[ωB97M-V/SMD//B3LYP-D4 with no outer waters] [CrOF5]- in aqueous media, octahedral coordination, spin singlet: lowest Wiberg bond order from Cr to F = 0.42, highest Wiberg bond order from Cr to F = 0.68, Wiberg bond order from Cr to oxo = 2.10
[ωB97M-V/SMD//B3LYP-D4 with no outer waters] [CrO2F4]²⁻ in aqueous solution, octahedral coordination, spin singlet: lowest Wiberg bond order from Cr to F = 0.32, highest Wiberg bond order from Cr to F = 0.48, Wiberg bond order from Cr to oxo = 1.87